Calculated properties

| formula | symmetry | case | theory | remark | magnetic moment [μB/atom] |
|---|---|---|---|---|---|
| FePtNi | - | (100) film, about 8 Å thick (on the ordered crystal's own axes), with Co for the outermost Fe | r2SCAN | - | 1.2 |
| MnFe2Ni3 | P4/nmm | (101) surface, 9.9 Å film | HSE06 | - | 2.0 |
| rhombohedral Cr$_{2}$TaNbC$_{4}$ (11$\bar{2}$0) surface | R$\bar{3}$m, #166 | 7.7 Å film | HSE06 | - | 0.6 |
| monoclinic EuTiO$_{3}$Cl (110) surface | C2/m, #12 | 10.7 Å film | PBEsol | - | 1.0 |
| orthorhombic RuCo$_{4}$Ni (110) surface | Amm2, #38 | 4.3 Å film | r2SCAN | - | 1.7 |
| Ru2CoNi2Al3 | R3m | (11-20) surface, 4.1 Å film | HSE06 | - | 0.5 |
| DyAl$_{3}$ | - | slab model of the (111) surface, about 7 Å thick, with Li for the outermost Dy | PBEsol | doubtful | 0.4 |
| tetragonal Zr$_{3}$Fe$_{2}$Rh (101) surface | P4/mmm, #123 | 12.0 Å film | PBEsol | - | 0.1 |
| tetragonal ZrWCoSi$_{2}$ (100) surface | I$\bar{4}$m2, #119 | 3.7 Å film | BLYP | - | 0.0 |
| trigonal MnPdPtO$_{6}$ | P312, #149 | - | TASK | - | 0.3 |
| tetragonal RaMnSbF (101) surface | P4/nmm, #129 | 8.2 Å film | PBEsol | not the ground state | 0.9 |
| NiSiO3 | C2/c | (001) surface, 4.9 Å film | BEEF-vdW | - | 0.4 |
| PrAgSb2 | P4/nmm | (100) surface, 4.3 Å film | PBEsol | - | 0.6 |
| cubic RuFeRhGa (110) surface | F$\bar{4}$3m, #216 | 6.3 Å film | HSE06 | - | 1.2 |
| Fe3Ga2 | R-3m | (10-11) surface, 6.7 Å film | HSE06 | - | 1.7 |
| orthorhombic WTi$_{2}$VO$_{8}$ (100) surface | Cmmm, #65 | 9.8 Å film | r2SCAN | not the ground state | 0.2 |
| Cs2VCl4Br2 | I4/mmm | (100) surface, 11.0 Å film | HSE12s | - | 0.1 |
| tetragonal Rb$_{2}$CoF$_{4}$ (001) surface | I4/mmm, #139 | 20.5 Å film | PBEsol | - | 0.4 |
| Fe4Pt2Pd3 | C2/m | (100) surface, 8.0 Å film | PBEsol+SOC | - | 1.6 |
| rhombohedral RbCrSe$_{2}$ (11$\bar{2}$0) surface | R3m, #160 | 5.7 Å film | HSE06 | doubtful: the cell's symmetry or starting geometry may have kept it from a lower structure | 0.6 |
| cubic TiVRhGa (110) surface | F$\bar{4}$3m, #216 | 10.8 Å film | r²SCAN+D3(BJ)-ATM | - | 0.8 |
| EuMgBi2 | Fmmm | - | PBEsol | - | 1.7 |
| CrAl | Imma | (110) surface, 11.0 Å film | TASK | doubtful | 0.6 |
| Fe$_{7}$Ni$_{2}$ | - | slab model of the (0001) surface, about 7 Å thick ({111} on the underlying cubic axes), with Mn for the outermost Fe | HISS | - | 2.9 |